Compound	Symmetry	Theory	Remark	Energy of mixing from FeCoPt6 and FeCoNi6 in the Fm-3m structure [meV/atom]
FeCoNi3Pt3	C2/m	GAM	doubtful: the cell and its end members may not have kept one structure	-28.74